According to DD-PBE0 on HSE06 geometries, Os on Si's site in 4H-SiC in P63mc (4H polytype, charge +2, spin 1, on the quasi-cubic site of Si, about C3v symmetry, nucleus: C with 3 Si at 1.92 to 1.94 Å and 1 Os at 1.94 Å, 1.94 Å from the atom with the most spin, mean of 3 alike) has an isotropic ¹³C hyperfine coupling constant of -8.80 MHz, a ¹³C anisotropic hyperfine parameter b (A∥ = a + 2b) of -1.94 MHz and a spin density integrated over the atom's Voronoi cell of 0.072 electrons. According to HSE06, substitutional gold in C in Fd-3m, cubic (charge +2, spin 1/2, about C3v symmetry, nucleus: C with 4 C at 1.52 to 1.54 Å, 5.46 Å from the atom with the most spin, mean of 3 alike) has an isotropic ¹³C hyperfine coupling constant of 8.04 MHz, a ¹³C anisotropic hyperfine parameter b (A∥ = a + 2b) of 1.33 MHz, a spin density integrated over the atom's Voronoi cell of 0.009 electrons, a s contribution to the site's PAW-sphere spin magnetisation of 0.001 electrons and a PAW-sphere p spin population of the atom of 0.006 electrons.